* tetragonal La2Pt3ZnSi4 [P-4m2]: DFT (r2SCAN) average vacancy-set energy 1.49 eV